Within DFT-PBEsol, Pb3Zn2SeTe4 (space group R3m) is found to have a density of states within about 0.2 eV of the Fermi level of 0.106 states/eV per atom.
Within MACE-MPA-0 (machine-learned potential), V6PtCd (space group Pm-3, no. 200) is found to have a bulk modulus of 154 GPa.